Computed values

Task: estimate the r2SCAN+rVV10 result for the reaction Pb (adatom) + Si (top layer) → Pb (top layer) + Si (adatom) (an adatom's exchange into the top layer) on clean Si(001)-2×1 at an in-plane strain of −3.0% (in-plane supercell area 2.22 nm²) (remark: not checked against measurements).
Answer: energy change of the reaction 0.42 eV

Q: What does rev-vdW-DF2 give for NH2* dissociation to NH* and H* on Mo/Si-terminated t-MoSi2(110) (remark: not checked against measurements)?
A: The ΔE_rxn (species adsorbed separately) is -0.24 eV.